[r2SCAN+rVV10] amorphous InGaZnO4 with 6.9 OH per nm², surface O atom (bonded to Ga, and to Mo of the adsorbate; 0.6 Å below the adsorbate-free surface's top heavy atom) beside the adsorbed product of the step O-MoF5* + H2O → O-MoF4(OH)* + HF (earlier: MoF6 binds at O-H and loses F as HF), coverage 0.86 per nm² (remark: one small patch, and a learned potential made the glass; the surface is metastable, as it has a lower form; the product may have lower forms): r(O-Ga) = 1.91 Å, O(surface)-Mo(adsorbate) bond distance = 1.78 Å